DFT results

compound & space group & system & method & remark & result & observed \\
\hline
Sn6Se5 & C2/m & - & DFT (PBEsol) & - & volume 26.0 Å³/atom & - \\
tetragonal SnKCs$_{2}$OF$_{5}$ & #107 & - & DFT (PBEsol) & - & volume 19.5 Å³/atom & - \\
cubic GaMnCu$_{2}$ & #225 & spins parallel & r2SCAN meta-GGA & - & largest spin moment on one atom 3.873 μB & - \\
orthorhombic Ni$_{3}$Pt$_{2}$ & #71 & - & PET-OMat-S (machine-learned potential) & - & energy of formation -0.08 eV/atom & - \\
triclinic C$_{18}$H$_{12}$F$_{4}$ & #2 & -2% uniaxial strain along [010] & non-SCC DFTB+LJ (tight binding) & doubtful & mean electron mass 6.29 m_e & - \\
tetragonal GaMgCr$_{4}$ & #129 & - & DFT (PBEsol) & not the ground state; doubtful & net moment 0.01 μB/atom & - \\
tetragonal InCoSc$_{2}$ & #123 & - & HISS & - & density of states within about 0.2 eV of the Fermi level 0.307 states/eV per atom; spin polarisation near the Fermi level -13.12 %; largest spin moment on one atom 1.731 μB & - \\
monoclinic Sn$_{4}$CdZnO$_{6}$ & #6 & - & HSE06 hybrid DFT & - & computed band gap 1.04 eV & - \\
rhombohedral Zr$_{3}$PO & #148 & - & SevenNet-0 (machine-learned potential) & without LO-TO splitting & top optical phonon 413 cm-1 & - \\
cubic NbTiSr$_{2}$O$_{6}$ & #225 & - & PET-OMat-S (machine-learned potential) & - & volume 13.0 Å³/atom & - \\
orthorhombic MgCaS$_{2}$ & #59 & - & MACE-MPA-0 (machine-learned potential) & - & lowest optical phonon at the zone centre (negative if imaginary) -34.74 cm⁻¹ & - \\
trigonal W$_{3}$TiSi$_{2}$C$_{6}$ & #156 & - & HSE06 hybrid DFT & doubtful: the average over energy may be far from the value at the Fermi level itself, and can even change the other way & density of states within about 0.4 eV of the Fermi level 0.288 states/eV per atom & - \\
C52H32N6 & P-1 & at 1.5 GPa & r²SCAN+D3(BJ) & doubtful: the cell isn't fully relaxed & computed smallest direct gap 1.497 eV & - \\
NaDyO2 & R-3m & - & r2SCAN meta-GGA & - & energy of formation -2.97 eV/atom & - \\
MoSe2 & P-6m2 & at 4 GPa & HSE06+D3 & - & lattice constant a 3.222 Å; lattice constant c 19.18 Å; density 7.335 g/cm³; mean distance to the nearest neighbour 2.491 Å; shortest distance from Mo to its first shell of neighbours 2.491 Å; longest distance from Mo to its first shell of neighbours 2.492 Å & MoSe2 (P63/mmc) at ambient pressure: density = 6.9 g/cm³ \\
cubic Zn$_{7}$Ta & #225 & - & HSEsol & - & density of states within about 0.2 eV of the Fermi level 0.177 states/eV per atom & - \\
cubic IrRbCs$_{2}$O$_{6}$ & #225 & - & r2SCAN meta-GGA & - & Poisson's ratio (Hill average) 0.312; longitudinal speed of sound in a polycrystal 3.340 km/s; transverse speed of sound in a polycrystal 1.746 km/s; elastic Debye temperature 216.4 K & - \\
MnFe2Pt2Pd5 & P4mm & - & SevenNet-0 (machine-learned potential) & - & volume 14.1 Å³/atom & - \\
orthorhombic PdNiY$_{2}$Ge & #44 & - & PET-OMat-S (machine-learned potential) & - & energy of formation -0.76 eV/atom & - \\
Nb4W2AgCu & R-3m & - & r2SCAN meta-GGA & - & bulk modulus 200 GPa & - \\
monoclinic In$_{2}$Sc$_{2}$P$_{3}$F$_{3}$ & #5 & +3% uniaxial strain along [010] & r2SCAN meta-GGA & - & hole mass (harmonic mean over directions) 1.321 m_e; energy relative to the unstrained cell 2.550 meV/atom; uniaxial stress, positive in tension 1.442 GPa & - \\
hexagonal AgLiC$_{2}$ & #187 & - & PBEsol+D3(BJ) & - & energy of formation 0.54 eV/atom & - \\
Ni2In & P-3m1 & - & RPA@r²SCAN & - & energy of formation -0.06 eV/atom & - \\
tetragonal PtCoMnMg & #111 & - & HSE06 hybrid DFT & - & computed band gap 0.00 eV & - \\